Q: What does r2SCAN+rVV10 give for WSCl₄ (space group P1̄)?
A: The formation enthalpy is -1.02 eV per atom.

Q: What does r2SCAN, of the electrons alone, at long wavelengths give for ScO(OH) (space group Pmn21)?
A: The real part of the refractive index is 1.954 and the birefringence Δn is 0.059.